Simulation summary

compound; symmetry; functional; energy of formation [eV per atom]; experiment
orthorhombic BrO4Yb3; Cmcm; r2SCAN+rVV10; -3.28; -
orthorhombic GdNaSr2Te4; Cmmm; r2SCAN; -1.78; -
monoclinic FeSbSc6; P2_1/m; PBE; -0.33; -
Na5LiO3; Cmme; PBE; -1.26; -
rhombohedral lithium orthothioborate; R3m; r2SCAN; -1.15; -
tetragonal Ir3Si; I4/mcm; r2SCAN; -0.40; formation enthalpy -36.7 kcal/mol (298 K)
hexagonal HfMnP; P-62m; r2SCAN; -1.00; -
rhombohedral Ce2F4Se; R-3m; r2SCAN; -3.91; -